{"formula": "TiRbSe2S", "sg": "P-1, No. 2", "xc": "r2SCAN+rVV10", "distance to the next valence band [eV]": 0.61}